Simulation summary

Crystal, System, Theory, Remark, Result
clean α-Al2O3(0001) surface, "ordered monolayer of the carboxylic acid C13H23F3O2 (R-COOH → RCOO* + H*, R = 12,12,12-trifluorododecyl, H* on a surface anion), 3.83 molecules/nm², 3 per cell", rev-vdW-DF2, "this kind of calculation missed its lab check; such changes were mostly too negative; includes a rearrangement of the surface; a surface atom has sunk, which raises the work function, and another form may be as low", "work function shift ΔΦ on coating (vacuum-level step, excluding band bending) 1.65 eV"
clean copper (111) surface, "ordered monolayer of the thiol C6H6S (R-SH → RS* + ½ H2, R = phenyl), 4.55 molecules/nm², 2 per cell", rev-vdW-DF2, this kind of calculation missed its lab check; without the metal adatoms that real thiolates bind; such changes were mostly too negative, WF shift vs. uncoated substrate -1.31 eV
bare Mo(110), "ordered monolayer of the phosphonic acid C11H25O4P (R-PO(OH)2 → RPO3H* + ½ H2, R = 11-hydroxyundecyl), 3.58 molecules per nm², 1 per cell", optB88-vdW on rev-vdW-DF2 geometries, this kind of calculation missed its lab check; such changes were mostly too negative; noisy by about 0.05 eV, WF shift vs. uncoated substrate -2.46 eV
clean tungsten (110) surface, "ordered monolayer of the phosphonic acid C12H11O3P (R-PO(OH)2 → RPO3H* + ½ H2, R = biphenyl-4-yl), 3.54 molecules/nm², 1 per cell", BEEF-vdW on rev-vdW-DF2 geometries, this kind of calculation missed its lab check; such changes were mostly too negative, WF shift vs. uncoated substrate -2.10 eV